{"formula": "amorphous phase of InGaZnO₄ (270 K/ps quench)", "case": "O atom (bonded to 2 Ga and 1 Zn at 1.84 to 1.99 Å), defect-free, quenched sample 2", "xc": "r²SCAN", "remark": "such values missed their lab check; a learned potential made the glass", "oxygen-17 quadrupolar coupling C_Q [MHz]": 5.47, "asymmetry parameter of the nuclear quadrupole interaction": 0.45}